Computed values

harmonic transition-state theory on optB88-vdW//rev-vdW-DF2 run on cyclo[C(CHCH2)CHCHCHCHCH]* → cyclo[C(CHCH)CHCHCHCHCH]* + H* on Mo(321) (remark: the same calculation in rev-vdW-DF2 missed its lab check on barriers) finished: log10(k_f/s⁻¹) at 200 °C = 4.9, log10(k_f/s⁻¹) at 300 °C = 6.4, log10(k_f/s⁻¹) at 400 °C = 7.4, log10 k_b (s⁻¹ per site, unit coverages) at 300 °C = 3.1, base-10 logarithm of the reactive sticking coefficient at 300 °C = 0.0
harmonic transition-state theory on RPBE//rev-vdW-DF2 run on CH3C(C)C(C)CH* + O* -> CH2C(C)C(C)CH* + OH* on Ru (10-11) (remark: the barrier may be too low, as DFT didn't follow the whole path) finished: common logarithm of the rate constant of the forward reaction in s⁻¹ per site, at 200 °C and unit coverages = -0.6, common logarithm of the rate constant of the forward reaction in s⁻¹ per site, at 300 °C and unit coverages = 1.7, common logarithm of the rate constant of the forward reaction in s⁻¹ per site, at 400 °C and unit coverages = 3.3, log10 k_b (s⁻¹ per site, unit coverages) at 300 °C = 6.7